r2SCAN+rVV10 gives SiMe3(NMe2) adsorbed on hydroxylated monoclinic HfO2(-111), with 2.3 terminal OH, 2.3 bridging OH and 2.3 H2O per nm² (coverage 0.76 per nm², intact) a net Bader charge on the adsorbate of 0.07 e and a vacuum level shift on adsorption of -0.63 eV.

r2SCAN+rVV10 predicts that CO adsorbed on freestanding graphene (coverage 0.77 per nm², intact) has a net Bader charge on the adsorbate of -0.01 e and a work function change on adsorption of 0.02 eV.